Calculated properties

When Zr_Si-Va_O in alpha-quartz SiO2 (charge -1, spin 1/2, about C1 symmetry, nucleus: Si with 3 O at 1.68 Å, 2.66 Å from the atom with the most spin) is calculated with r2SCAN on HSE06 geometries, the net spin on the atom (in its Voronoi cell) is 0.128 electrons. When Ti_Si-Va_C in 4H-SiC (4H polytype, charge +1, spin 1/2, on the hexagonal site of C and the quasi-cubic site of Si, about Cs symmetry, nucleus: Si with 3 C at 1.85 to 1.88 Å, 3.0 Å from the atom with the most spin, mean of 2 alike) is calculated with r2SCAN on HSE06 geometries, the net spin on the atom (in its Voronoi cell) is 0.065 electrons. We ran DD-PBE0 on HSE06 geometries on Al_Si-O_i in diamond cubic Si (space group Fd-3m, #227) (charge 0, spin 1/2, about Cs symmetry, nucleus: Si with 3 Si at 2.31 to 2.34 Å and 1 Al at 2.55 Å, with the most spin) (remark: this charge is never the stable one; probably depends on the cell's size; sensitive to the k-mesh) and found that its net spin on the atom (in its Voronoi cell) is 0.208 electrons. We ran HSE06 on Si_N-H_i in beta-Si3N4 (charge -1, spin 1/2, on the N site with 3 Si at a mean 1.74 Å, about C1 symmetry, nucleus: Si with 3 N at 1.71 to 1.79 Å and 1 Si at 2.14 Å, 2.14 Å from the atom with the most spin) (remark: this charge is never the stable one) and found that its net spin on the atom (in its Voronoi cell) is 0.031 electrons, its net s spin on the atom (in its PAW sphere) is -0.002 electrons and its net d spin on the atom (in its PAW sphere) is 0.006 electrons. We ran HSE06 on Va_O in m-HfO2 (charge +1, spin 1/2, on the O site with 3 Hf at a mean 2.08 Å, about C1 symmetry, nucleus: Hf with 7 O at 2.04 to 2.25 Å, 3.39 Å from the atom with the most spin) and found that its net spin on the atom (in its Voronoi cell) is 0.004 electrons and its net d spin on the atom (in its PAW sphere) is 0.004 electrons. When F_O in rutile (TiO2) (charge 0, spin 1/2, about Cs symmetry, nucleus: Ti with 5 O at 1.98 to 2.04 Å and 1 F at 2.08 Å, with the most spin) is calculated with DD-PBE0 on HSE06 geometries, the net spin on the atom (in its Voronoi cell) is 0.653 electrons. We ran HSE06 on F_O in A-type La2O3 (charge 0, spin 1/2, on the O site with 6 La at a mean 2.73 Å, about C3v symmetry, nucleus: La with 6 O at 2.33 to 2.79 Å and 1 F at 2.79 Å, 3.73 Å from the atom with the most spin, mean of 3 alike) (remark: this charge is never the stable one; the defect's images may have set the spin's place) and found that its net spin on the atom (in its Voronoi cell) is 0.051 electrons, its net p spin on the atom (in its PAW sphere) is 0.002 electrons, its net d spin on the atom (in its PAW sphere) is 0.022 electrons and its net f spin on the atom (in its PAW sphere) is 0.008 electrons. When F_i-F_i in hexagonal GaN (charge -1, spin 1/2, about Cs symmetry, nucleus: Ga with 4 N at 1.90 to 1.97 Å, 1.9 Å from the atom with the most spin, mean of 2 alike) is calculated with HSE06, the net spin on the atom (in its Voronoi cell) is -0.008 electrons, the net s spin on the atom (in its PAW sphere) is -0.005 electrons, the net p spin on the atom (in its PAW sphere) is -0.012 electrons and the net d spin on the atom (in its PAW sphere) is 0.005 electrons. We ran HSE06 on P_Ge-Va_Si in zincblende Si0.5Ge0.5 (an ordered alloy, charge -2, spin 1/2, about Cs symmetry, nucleus: Ge with 4 Si at 2.41 to 2.44 Å, 4.19 Å from the atom with the most spin, mean of 2 alike) and found that its net spin on the atom (in its Voronoi cell) is 0.031 electrons, its net s spin on the atom (in its PAW sphere) is 0.004 electrons, its net p spin on the atom (in its PAW sphere) is 0.015 electrons and its net d spin on the atom (in its PAW sphere) is 0.001 electrons. We ran HSE06 on Fe_Sn in rutile SnO2 (charge -1, spin 5/2, about D2h symmetry, nucleus: Sn with 6 O at 2.03 to 2.08 Å, 3.69 Å from the atom with the most spin, mean of 8 alike) and found that its net spin on the atom (in its Voronoi cell) is 0.003 electrons, its net s spin on the atom (in its PAW sphere) is 0.001 electrons, its net p spin on the atom (in its PAW sphere) is 0.002 electrons, its net d spin on the atom (in its PAW sphere) is 0.002 electrons and its net f spin on the atom (in its PAW sphere) is 0.001 electrons.